First-principles data

formula & system & theory & remark & work function [eV] \\
\hline
Ba$_3$Ca & film with its surfaces parallel to the (110) planes, about 14 Å thick, with Sr for the outermost Ba & HSE06 & doubtful: this k-mesh is coarse for a metal & 2.41 \\